PBEsol+U gives LuVO4 in Cmcm, #63 (remark: doubtful: it includes the strain energy of another functional's geometry) an energy relative to the I41/amd structure of 79.20 meV/atom.
DFT (LDA) predicts that InPO4 in C2221, #20 (remark: doubtful: it includes the strain energy of another functional's geometry) has an energy relative to the I41/amd structure of 99.32 meV/atom.
TPSS predicts that SrSi2 in R-3m, #166 (remark: doubtful: it includes the strain energy of another functional's geometry) has an energy relative to the I41/amd structure of 15.31 meV/atom.